HISS gives Al2Ga2N3As in Cm an energy of mixing ΔE_mix (reference states: Ga4N3As and Al4N3As, both in space group Cm) of -30.12 meV/atom.